DFT results

formula  case  functional  remark  segregation energy (segregated site minus most favorable site in bulk CuAl₂) [eV]
interstitial C solute at the asymmetric θ-CuAl₂ grain boundary with boundary planes (-5 -3 4) and (-3 2 1) and misorientation angle 31°  site ranked 86 of 95 by stability with a machine-learned interatomic potential (1 = most stable), 0.91 solute atoms/nm²  RPBE  not checked against measurements  0.86